Simulation summary

compound & symmetry & system & theory & remark & result & lab value \\
\hline
monoclinic Rb2SrSn2Se4 & C2/m & - & HSE06 hybrid DFT & - & mean first-shell distance at the Se site 2.941 Å & - \\
trigonal LaIrSbO6 & P312 & - & TM & - & formation enthalpy -1.90 eV/atom & - \\
hexagonal Sc3Ti3FeBiSb & P-62c & - & SevenNet-0 (machine-learned potential) & - & formation enthalpy -0.55 eV/atom & - \\
rhombohedral IrCo2CuGa4 & R-3m & - & HSE12s & - & calculated E_gap 0.00 eV & - \\
cubic Nb & Fd-3m & - & HISS & - & density of electronic states g(E) within roughly 0.2 eV on either side of the Fermi level 0.737 states/eV per atom; G_VRH 47.54 GPa; isotropic Young's modulus in the Voigt–Reuss–Hill (VRH) scheme 131.9 GPa; energy relative to bcc 96.93 meV/atom; polycrystalline Poisson's ratio ν (Hill average) 0.387; longitudinal sound speed in the polycrystalline material 5.561 km s⁻¹ & Nb (Im-3m): shear modulus 37.2 GPa (293 K), Poisson's ratio 0.38 (annealed), longitudinal speed of sound 5068 m/s (293 K); Nb (bcc, Im-3m): Young's modulus 110 GPa (294 K) \\
tetragonal Cr2NiZn & P4/mmm & - & r2SCAN meta-GGA & - & bulk modulus B 122 GPa & - \\
tetragonal TaTcIrIn & P4_2/mmc & - & HSE06 hybrid DFT & doubtful: it includes the strain energy of another functional's geometry & formation enthalpy -0.43 eV/atom & - \\
C8H8N4O2 & P21/c & at 2 GPa & HSE06+D3 & - & a 6.476 Å; lattice parameter b 3.754 Å; c lattice constant 14.93 Å; density 1.794 g/cm³; mean nearest-neighbour distance 1.134 Å; shortest H nearest-neighbour distance 1.007 Å & - \\
cubic Ti4Co3IrSb4 & P-43m & - & DFT (PBEsol) & - & formation enthalpy -0.73 eV/atom & - \\
monoclinic CrAsS4 & C2/m & initial symmetry C2/m, configuration 1 & r2SCAN+rVV10 & - & largest single-site spin moment (m_max) 2.820 μB & - \\
hexagonal IrCo5 & P-62m & [1-100], [0001] shear strain component = +3.6% & HSE06 hybrid DFT & doubtful: the cell isn't fully relaxed & magnetic moment 1.81 μB/atom & - \\
tetragonal ZrScCu & P4/nmm & - & SevenNet-l3i5 (machine-learned potential) & - & bulk modulus B 79 GPa & - \\
α-cristobalite SiO2 & - & - & r2SCAN meta-GGA & - & density 2.312 g/cm³; mean nearest-neighbour distance 1.612 Å; a 4.990 Å; c lattice constant 6.932 Å; shortest Si–X distance (X any atom) 1.612 Å & density 2.26 g/cm³ (cristobalite, X-ray density, phase in fly ash sintered at 1200 C, X-ray diffraction), a = 4.973, c = 6.926 Å (α-cristobalite) \\
monoclinic LaY4ScO9 & Cm & - & r2SCAN meta-GGA & - & CBM effective mass 1.26 m_0 & - \\
tetragonal MgAu2CoC & P4/mmm & - & DFT (PBEsol) & - & magnetic moment 0.17 μB/atom & - \\
orthorhombic CaLaCo2Si4 & Amm2 & - & r2SCAN+rVV10 & - & formation enthalpy -0.59 eV/atom & - \\